Simulation summary

Compound  System  Method  Remark  Isotropic component of the aluminum-27 hyperfine interaction [MHz]  ²⁷Al anisotropic hyperfine constant b (A∥ = a + 2b) [MHz]
aluminium nitride (AlN)  Be_{Al}–Y_{Al} pair, charge 0, spin 1/2, about C1 symmetry, nucleus: Al with 4 N at 1.84 to 1.94 Å, 1.94 Å from the atom with the most spin  PBEsol on HSE06 geometries  the isotropic part lacks core polarization  -14.0  0.67
corundum (aluminum(III) oxide)  Ta_{i} center, charge 0, spin 1/2, about C1 symmetry, nucleus: Al with 5 O at 1.79 to 2.05 Å, 2.31 Å from the atom with the most spin  PBEsol on HSE06 geometries  the isotropic part lacks core polarization  -28.4  0.62